r²SCAN run on CaGa2GeN4 (101) in I-42m finished: specific surface energy = 1.7 J/m2
r²SCAN run on Hf2Ti2C3 (101) in C2/m finished: specific surface energy = 2.1 J/m2
r²SCAN run on Hf3Nb2Ga3 (10-12) in P6_3/mcm finished: specific surface energy = 2.3 J/m2
r2SCAN+rVV10 run on Gd2CdSe4 (100) in Fd-3m finished: specific surface energy = 0.6 J/m2
r²SCAN run on W2B (001) in I4/mcm finished: specific surface energy = 3.2 J/m2
r²SCAN run on Zr2TcAl3 (11-20) in P6_3/mmc finished: specific surface energy = 2.0 J/m2
r²SCAN run on Cs2CoF5 in Cmmm, (110) surface (remark: may be polar) finished: specific surface energy = 0.6 J/m2
r2SCAN+rVV10 run on CaPb3Se4 (110) in Cmmm finished: specific surface energy = 0.5 J/m2
r²SCAN run on Mo3B2 (201) in P4/mbm finished: specific surface energy = 2.8 J/m2
r²SCAN run on K6Si2OS6 in P21/c, (011) surface finished: specific surface energy = 0.3 J/m2
r²SCAN run on BaPd2In (201) in Pnma finished: specific surface energy = 0.8 J/m2
r²SCAN run on half-Heusler NbRhSn (110) finished: specific surface energy = 2.1 J/m2
r²SCAN run on ε-Hf3N2 (01-18) finished: specific surface energy = 2.2 J/m2
r²SCAN run on orthorhombic Co2Si (013) finished: specific surface energy = 2.1 J/m2
r²SCAN run on FePt6Zn in P4/mmm, (112) surface finished: specific surface energy = 1.7 J/m2
r²SCAN run on Zr6ZnO (121) in P-1 finished: specific surface energy = 1.6 J/m2
r²SCAN run on SrCa(CO3)2 (102) in Pmc2_1 (remark: may be polar) finished: specific surface energy = 0.7 J/m2
r²SCAN run on ZrMnAl (110) in Amm2 finished: specific surface energy = 1.8 J/m2
r²SCAN run on RuOs (10-10) in P-6m2 finished: specific surface energy = 3.5 J/m2
r²SCAN run on tetragonal CuRh2O4 (103) finished: specific surface energy = 1.5 J/m2
r²SCAN run on MnAl3 (110) in P-1 finished: specific surface energy = 1.4 J/m2
r²SCAN run on Ta4Fe4Si7 (310) in I4/mmm finished: specific surface energy = 2.4 J/m2
r2SCAN+rVV10 run on P2Cl4 (001) in P-1 finished: specific surface energy = 0.1 J/m2
r²SCAN run on Ag6CrF12 in R-3, (01-12) surface finished: specific surface energy = 0.3 J/m2